With DFT-HSE06, we obtain for orthorhombic RbMnO₄(001) surface (Pnma, no. 62) (7.6-Å-thick slab) a mean distance to the closest neighbouring atom of 1.812 Å, a slab thickness between the outermost nuclei of 6.894 Å and a shortest interatomic distance d_min of 1.565 Å.

With DFT-PBEsol, we obtain for trigonal Mo₃MnAl₂C₂(112̄0) surface (P3m1, no. 156) (5.9-Å-thick slab) a mean distance to the closest neighbouring atom of 2.144 Å, a slab thickness between the outermost nuclei of 4.762 Å and a shortest interatomic distance d_min of 1.878 Å.

With DFT-r2SCAN, we obtain for Heusler ScPd₂Al(110) surface (6.7-Å-thick slab) a mean distance to the closest neighbouring atom of 2.662 Å, a slab thickness between the outermost nuclei of 4.704 Å and a shortest interatomic distance d_min of 2.584 Å.

Calculations on orthorhombic ordered CdS₀.₆Te₀.₄(100) surface (Imm2, no. 44) (8.6-Å-thick slab) with DFT-HSE06 yield a mean distance to the closest neighbouring atom of 2.554 Å, a slab thickness between the outermost nuclei of 7.469 Å and a shortest interatomic distance d_min of 2.475 Å.

With DFT-PBEsol, we obtain for orthorhombic La₃Mn₂N₅(100) surface (Immm, no. 71) (7.2-Å-thick slab) (remark: not the ground state) a mean distance to the closest neighbouring atom of 2.030 Å, a slab thickness between the outermost nuclei of 5.786 Å and a shortest interatomic distance d_min of 1.811 Å.

Calculations on rock-salt NpSe(110) surface (10.1-Å-thick slab) with DFT-PBEsol yield a mean distance to the closest neighbouring atom of 2.816 Å, a slab thickness between the outermost nuclei of 8.319 Å and a shortest interatomic distance d_min of 2.771 Å.

With DFT-HSE06, we obtain for orthorhombic CuBSe₂(010) surface (Pna2₁, no. 33) (7.3-Å-thick slab) a mean distance to the closest neighbouring atom of 2.087 Å, a slab thickness between the outermost nuclei of 6.550 Å and a shortest interatomic distance d_min of 1.913 Å.

Calculations on monoclinic Ti₂Nb₂In(010) surface (C2/m, no. 12) (11.1-Å-thick slab) with DFT-r2SCAN yield a mean distance to the closest neighbouring atom of 2.723 Å, a slab thickness between the outermost nuclei of 9.010 Å and a shortest interatomic distance d_min of 2.596 Å.

With DFT-r2SCAN, we obtain for tetragonal Hf₃MnIr₂(110) surface (P4/mmm, no. 123) (9.2-Å-thick slab) a mean distance to the closest neighbouring atom of 2.732 Å, a slab thickness between the outermost nuclei of 7.163 Å and a shortest interatomic distance d_min of 2.648 Å.

With DFT-r2SCAN, we obtain for the (101) surface of LaRu2Sb2 (I4/mmm) (12.3 Å film) a mean distance to the closest neighbouring atom of 2.659 Å, a slab thickness between the outermost nuclei of 11.64 Å and a shortest interatomic distance d_min of 2.519 Å.

With DFT-PBEsol, we obtain for hexagonal GdPdSb(101̄0) surface (P6₃mc, no. 186) (3.9-Å-thick slab) a mean distance to the closest neighbouring atom of 2.720 Å, a slab thickness between the outermost nuclei of 3.728 Å and a shortest interatomic distance d_min of 2.621 Å.

With DFT-PBEsol, we obtain for a thin (100)-oriented layer of Ta₂NbAl₂ (around 14 Å in thickness, indices relative to the ordered structure's axes, outermost Al exchanged for Ga) a mean distance to the closest neighbouring atom of 2.590 Å, a thickness between the outermost atoms of 12.55 Å and a distance from a substituent to the closest unsubstituted atom of the slab of 2.514 Å.